Simulation summary

| crystal | case | method | remark | infrared band strength per cell for out-of-plane polarisation [km/mol] |
|---|---|---|---|---|
| otherwise H-covered Si(110) | band of the Ge-H stretch of GeH bonded to Ge and two Si (one mode per cell) at the reacting site after the step SiH2Cl2(g) → SiHCl2* + H* (at two bonded surface atoms (bare Ge and bare Ge)), 1.3 nm² cell | rev-vdW-DF2 | not checked against measurements; the product may have lower forms | 8.9 |
| (101) surface of α-cristobalite SiO₂ with 4.9 Q³ silanols/nm² | band of the bend of OH bonded to Hf and Si (the lower in wavenumber of 2 such; one mode per cell) at the reacting site before the step Hf-O-H* + HfCl4 → Hf-O-HfCl3* + HCl (earlier: HfCl4 binds at O-H and loses Cl as HCl, then H2O replaces the grafted group's Cl with OH, releasing HCl (three times)), 1.6 nm² supercell | r²SCAN+rVV10 | not checked against measurements; less sure, as it couples to atoms that were held | 16 |
| NH₂/NH-terminated β-Si₃N₄(0001) (6.0 NH₂ nm⁻², 6.0 NH nm⁻²) | band of the antisymmetric deformation of CH3 bonded to N (4 modes per cell) at the reacting site after the step N-H* + SiMe3(NMe2) → N-SiMe2(NMe2)* + CH4, 1.5 nm² supercell | DFT-PBEsol | not checked against measurements; the product may have lower forms | 16 |